- AuCa₂As₂ (C2/m, monoclinic): DFT (r2SCAN) ρλ product along the least favorable axis 882 ×10⁻¹⁶ Ω m²
- AgRh₂Gd₃ (P4/mmm, tetragonal): DFT (r2SCAN) ρλ product along the least favorable axis 18.5 ×10⁻¹⁶ Ω m², transport spin polarization Pt -6 %
- Pt₉Dy₂Ge₃ (C2/c, monoclinic): DFT (r2SCAN) ρλ product along the least favorable axis 60.9 ×10⁻¹⁶ Ω m²
- GaCu₄Pt₅ (P4/mmm, tetragonal): DFT (r2SCAN) ρλ product along the least favorable axis 13.1 ×10⁻¹⁶ Ω m²
- NiCo₃Hf₄ (R3̄m, rhombohedral): DFT (r2SCAN) ρλ product along the least favorable axis 15.0 ×10⁻¹⁶ Ω m², transport spin polarization Pt 43 %
- Rh₂NiLi₂O₆ (C2/m, monoclinic): r²SCAN+U ρλ product along the least favorable axis 130 ×10⁻¹⁶ Ω m², transport spin polarization Pt 100 %
- Pt₃Cu₃Te₈ (R3̄m, rhombohedral): r²SCAN+rVV10 ρλ product along the least favorable axis 29.7 ×10⁻¹⁶ Ω m²
- La2RhAl (Amm2): DFT (r2SCAN) ρλ product along the least favorable axis 21.0 ×10⁻¹⁶ Ω m²
- AlNbHf₂ (P4/mmm, tetragonal): DFT (r2SCAN) ρλ product along the least favorable axis 18.5 ×10⁻¹⁶ Ω m²
- Ni₂La₅As (I4/mcm, tetragonal): DFT (r2SCAN) ρλ product along the least favorable axis 37.6 ×10⁻¹⁶ Ω m²
- Al₇Au₃Lu (R3̄c, rhombohedral): DFT (r2SCAN) ρλ product along the least favorable axis 62.3 ×10⁻¹⁶ Ω m²
- MgZn2Cr3O8 (R-3m): r²SCAN+U ρλ product along the least favorable axis 131 ×10⁻¹⁶ Ω m², transport spin polarization Pt 100 %
- Bi₃Sb₂ (Cm, monoclinic): r²SCAN+rVV10 ρλ product along the least favorable axis 453 ×10⁻¹⁶ Ω m²
- Rh₂DyB₂C (I4/mmm, tetragonal): DFT (r2SCAN) ρλ product along the least favorable axis 15.2 ×10⁻¹⁶ Ω m²
- Ga₃Ag₂Y₂ (Cmcm, orthorhombic): DFT (r2SCAN) ρλ product along the least favorable axis 25.6 ×10⁻¹⁶ Ω m²
- Ir₆RuMn (P6̄m2, hexagonal): DFT (r2SCAN) ρλ product along the least favorable axis 10.9 ×10⁻¹⁶ Ω m²